[DFT (r2SCAN)] amorphous gallium-zinc oxide (2:1 Ga:Zn), O atom (bonded to 2 Ga and 1 Zn; 2.97 Å from the defect) at an O vacancy (charge +2; the missing O was bonded to 2 Ga and 1 Zn; nearest metals Zn at 2.2 Å, Ga at 2.9 Å, Ga at 3.4 Å, Ga at 3.4 Å and Zn at 3.4 Å) (remark: such values missed their lab check; a learned potential made the glass; includes a lasting rearrangement of the glass): C_Q (e²qQ/h) of ¹⁷O = 4.62 MHz, electric field gradient asymmetry parameter = 0.53
[DFT (r2SCAN)] amorphous indium-zinc oxide (5:1 In:Zn), O atom (bonded to 2 In and 1 Zn; 2.98 Å from the defect) at interstitial H (charge +1; as a hydroxyl; nearest metals In at 2.5 Å, In at 2.6 Å, In at 2.7 Å, In at 2.8 Å and In at 3.2 Å) (remark: such values missed their lab check; a learned potential made the glass): C_Q (e²qQ/h) of ¹⁷O = 6.33 MHz, electric field gradient asymmetry parameter = 0.18